Simulation summary

AlInO<sub>3</sub> (space group R3c) by PBEsol => enthalpy of formation -2.36 eV/atom